Computed values

Zr₄Ga₂CN (P-3m1, trigonal) by SCAN+rVV10 (remark: doubtful: the average over energy may be far from the value at the Fermi level itself, and can even change the other way) → DOS within ~0.2 eV of E_F 0.332 states/eV per atom
Sr₂CuO₃ (Immm, orthorhombic), ε_biax = +1% in the (010) plane by optB88-vdW → DOS within ~0.2 eV of E_F 0.123 states/eV per atom
PbSiGe₂ (C2/m, monoclinic), ε_[010] = +3%, uniaxial by SCAN → DOS within ~0.2 eV of E_F 0.058 states/eV per atom
AgGaSn (Fmmm, orthorhombic), at the lattice parameters of CuGaSn by BEEF-vdW → DOS within ~0.2 eV of E_F 0.383 states/eV per atom
RuPt₂RhAl₂ (P-4m2, tetragonal) by r2SCAN+SOC → DOS within ~0.2 eV of E_F 0.991 states/eV per atom
ordered In₀.₇₅Al₀.₂₅ (Cmmm, orthorhombic) by DFT (PBEsol) → DOS within ~0.2 eV of E_F 0.442 states/eV per atom, directionally averaged bare plasma frequency 11.06 eV, bulk resistivity × MFP, directional mean 6.416 10⁻¹⁶ Ω m²
Hf₂WGa₃ (R-3m, rhombohedral) by mBEEF → DOS within ~0.2 eV of E_F 0.513 states/eV per atom
Ti₂NiSi (P4/mmm, tetragonal) by DFT (PBEsol) → DOS within ~0.2 eV of E_F 1.074 states/eV per atom, average electron speed at the Fermi level 2.802 10⁵ m/s, Hill shear modulus 40.77 GPa, VRH Young's modulus 113.0 GPa, C11 189.8 GPa, C12 140.1 GPa